Computed values

La-Pd-Bi compound LaPd2Bi2 in P4/nmm, no. 129 / r2SCAN+rVV10 / ε_2^inter(3 eV): 11 / ε_2^inter(5 eV): 8.3
Rb4U3O10 (rubidium uranium oxide) in Cmmm, no. 65 / r2SCAN+U shifted to the HSE06 gap / direct absorption onset at α = 1 μm⁻¹: 4.47 eV / calculated absorption onset relative to the band gap: 1.65 eV / direct absorption onset at α = 10 μm⁻¹: 4.67 eV / α_dir(589 nm): 0.00 per μm / ideal PCE at 0.5 μm absorber thickness (direct transitions only): 0.2 %
Pa(SO4)2Br in P-3m1 / r2SCAN + spin-orbit coupling / spin splitting of the valence band: 0.00 meV / valence-band spin-splitting coefficient α: 0.00 eV Å / SOC-induced conduction-band spin splitting: 0.00 meV / SOC-induced spin-splitting parameter α (conduction band): 0.00 eV Å
ZnPtCl6 in C2 / r2SCAN+rVV10 / ⟨q_Bader⟩(Zn): 1.21 e / ⟨q_Bader⟩(Pt): 1.08 e / ⟨q_Bader⟩(Cl): -0.38 e
CrVS3 (chromium vanadium sulfide) in R-3, no. 148 / r2SCAN shifted to the HSE06 gap / calculated absorption onset relative to the band gap: 0.00 eV / direct absorption onset at α = 10 μm⁻¹: 1.63 eV / α_dir(589 nm): 20 per μm / ideal PCE at 0.5 μm absorber thickness (direct transitions only): 31.7 %
V4GaSiC2 in P-6m2, no. 187 / r2SCAN meta-GGA / formation enthalpy: -0.58 eV per atom
Rh8Pt3 in C2/m / r2SCAN meta-GGA / σ_abs/V for a small spherical nanoparticle in water at λ = 400–700 nm: 6.8 μm²/μm³ / σ_abs/V for a small spherical nanoparticle in water at λ = 700–1350 nm: 1.5 μm²/μm³
Ba2Ho(BO3)2Cl in P21/m, no. 11 / r2SCAN meta-GGA / density of states effective mass for electrons: 1.3 m_e / N_C (300 K): 3.9e+19 per cm³ / energy difference between the first and second conduction bands: 0.02 eV / effective mass (holes): 3.4 m_e / valence-band density-of-states effective mass: 3.7 m_e / effective density of states in the valence band at 300 K: 1.8e+20 per cm³
NaAgReCl6 in P-31c / r2SCAN+rVV10 shifted to the HSE06 gap / direct absorption onset at α = 1 μm⁻¹: 2.86 eV / calculated absorption onset relative to the band gap: 0.11 eV / direct absorption onset at α = 10 μm⁻¹: 3.19 eV / α_dir(589 nm): 0.00 per μm / ideal PCE at 0.5 μm absorber thickness (direct transitions only): 6.2 %
Rb3OF in C2/c, no. 15 / r2SCAN+rVV10 / calculated direct band gap: 0.64 eV
RbAsBrF3 in P-1, no. 2 / r2SCAN meta-GGA / average electron effective mass: 2.90 m_e
NH4Te2·NH3 in P1, no. 1 / r2SCAN+rVV10 / reflectance trough wavelength: 680 nm / minimum reflectance of the dip: 13 %
InRuO4 (indium ruthenium oxide) in P21/c, no. 14 / r2SCAN meta-GGA / ⟨q_Bader⟩(In): 2.03 e / ⟨q_Bader⟩(Ru): 2.18 e / ⟨q_Bader⟩(O): -1.05 e
Zr-Ga-Sn compound Zr4GaSn in P4/mcc, no. 124 / r2SCAN meta-GGA / EFG tensor eigenvalue V_zz for Zr: 5.76 ×10²¹ V/m² / η_Q(Zr): 0.38 / Zr quadrupolar coupling constant C_Q (absolute value): 24.5 MHz / highest zero-field quadrupole resonance frequency of the Zr nuclei: 7.16 MHz / EFG tensor eigenvalue V_zz for Ga: 7.33 ×10²¹ V/m² / η_Q(Ga): 0.00
Ca-Y-Zn compound Ca3YZn4 in P4/mmm, no. 123 / r2SCAN meta-GGA / formation enthalpy: -0.27 eV per atom
K2Y2USe6 in C2/m / r2SCAN+rVV10 / separation of the two highest valence bands in the VBM spin channel: 0.00 eV